Computed values

When Sc3Ga2N5 (Immm) is calculated with GGA-PBE, the Hill shear modulus is 98.56 GPa, the Young's modulus (Voigt–Reuss–Hill average) is 253.8 GPa, the Hill-averaged Poisson ratio is 0.288, the polycrystalline longitudinal sound velocity is 7.907 km/s, the transverse acoustic velocity vT in polycrystalline form is 4.317 km/s and the Debye temperature from elastic constants is 648.2 K.